We ran r²SCAN+rVV10 on Sr2BiInSe5 (Cmc2_1, #36) and found that its mean atoms-in-molecules (AIM) basin volume for Sr is 19.8 Å^3, its mean atoms-in-molecules (AIM) basin volume for Bi is 23.4 Å^3, its mean atoms-in-molecules (AIM) basin volume for In is 19.6 Å^3 and its mean atoms-in-molecules (AIM) basin volume for Se is 34.0 Å^3.

We ran r²SCAN+U on Mn2Cr3O12 (P2_1/c, #14) and found that its V/N is 13.9 Å^3/atom.

When CaTaVIr2 (I-4m2, #119) is calculated with DFT (r2SCAN), the nearest-neighbour bond length d(Ta–Ir) is 2.52 Å, the nearest-neighbour bond length d(V–Ir) is 2.52 Å and the nearest-neighbour bond length d(Ca–Ir) is 3.32 Å.

When C15H14BrN3O2S (P-1) is calculated with r²SCAN+rVV10, the nearest-neighbour bond length d(H–O) is 0.99 Å, the nearest-neighbour bond length d(H–N) is 1.02 Å, the nearest-neighbour bond length d(C–H) is 1.08 Å, the nearest-neighbour bond length d(C–N) is 1.29 Å, the nearest-neighbour bond length d(C–O) is 1.35 Å and the nearest-neighbour C–C distance is 1.37 Å.